| Crystal | Symmetry | Theory | Bulk modulus K [GPa] |
|---|---|---|---|
| CaGeTe$_2$ | R$\bar{3}$m | r²SCAN | 45 |